First-principles data

compound; symmetry; case; theory; electronic DOS in a window of about ±0.4 eV centered on the Fermi energy [states/eV per atom]; spin polarisation near the Fermi level [%]; net spin magnetisation per cell [μB]; maximum local spin moment [μB]
Ru3CoNi4; No. 10; substitutional Rh impurity at the Ni site (next to 4 Ni and 8 Ru), 1 in every 16 substituted; r2SCAN; 1.136; -18.56; 21.34; 2.110